DFT results

When BeHgZn₂S₄(11-20) surface [R3m] (9.4 Å film) is calculated with r²SCAN, the ionization potential is 6.04 eV. We ran BEEF-vdW on the (101) surface of SrGaAlSe4 [P4/nbm] (12.0 Å film) and found that its ionization potential is 5.98 eV.